Simulation summary

Q: What does r2SCAN+rVV10 give for one Ar atom in amorphous SiO_x network with stoichiometry x = 1.5 (represented by Si44O66) (at one cell's bottleneck, in a ring of 7 Si and 5 O atoms, centred 1.96 Å from the nearest atom of the undisturbed glass, closest contact Ar to O 2.54 Å, at the transition state) (remark: the glass is a bond-switching model)?
A: The Ar Bader charge is -0.02 e, the largest atomic displacement u_max (glass atoms only) is 0.64 Å and the glass strain energy is 0.79 eV.